Computed values

[r2SCAN+rVV10] a 2-atom Co cluster on TiN(111), with a full layer of F in the places of the next N, lowest heaped or upright form (remark: an idealized termination): min. d(Co–Co), intracluster = 2.14 Å, shortest distance to a surface F atom = 2.18 Å, cluster charge by Bader (QTAIM) partitioning = 0.52 e, μ_spin(cluster), Hirshfeld = 4.5 μ_B, cluster adhesion energy referenced to the unrelaxed gas-phase cluster in its supported shape (positive means bound) = 0.76 eV
[RPBE] Co_2 cluster adsorbed on Co(0001), lowest in energy among the flat-lying isomers: min. d(Co–Co), intracluster = 2.48 Å, shortest distance to a surface Co atom = 2.27 Å, cluster charge by Bader (QTAIM) partitioning = 0.07 e, μ_spin(cluster), Hirshfeld = 4.2 μ_B, cluster adhesion energy referenced to the unrelaxed gas-phase cluster in its supported shape (positive means bound) = 5.19 eV
[r2SCAN+rVV10] 2-atom Co cluster on CH3-terminated Si(111), with one CH3 per top-layer Si atom, lowest in energy among the flat-lying isomers (remark: may include a change of the surface itself; an atom lies within the surface; the flat form isn't level): min. d(Co–Co), intracluster = 2.65 Å, shortest distance to a surface Si atom = 2.25 Å, cluster charge by Bader (QTAIM) partitioning = -0.15 e, μ_spin(cluster), Hirshfeld = 1.7 μ_B, cluster adhesion energy referenced to the unrelaxed gas-phase cluster in its supported shape (positive means bound) = 5.32 eV
[r2SCAN+rVV10] cobalt cluster (n = 3) on a bare GaN(10-10) substrate, lowest-energy 3D or upright configuration: min. d(Co–Co), intracluster = 2.16 Å, shortest distance to a surface N atom = 1.89 Å, cluster charge by Bader (QTAIM) partitioning = 0.42 e, μ_spin(cluster), Hirshfeld = 6.9 μ_B, cluster adhesion energy referenced to the unrelaxed gas-phase cluster in its supported shape (positive means bound) = 4.00 eV